DFT results

(100)-oriented o-hafnium oxide surface (space group Pca21, no. 29), t_film = 5.2 Å
functional: HSE06@PBE
electron affinity (EA): 2.7 eV
measured: HfO2 (phase not stated): electron affinity = 2.5 eV

Co8GeSi7 (space group R3, no. 146), point defect Ni_{Co} (site 4 of 4), on 1 of 16 sublattice sites
functional: LDA
remark: doubtful: it includes the strain energy of another functional's geometry
substitution energy: 0.2 eV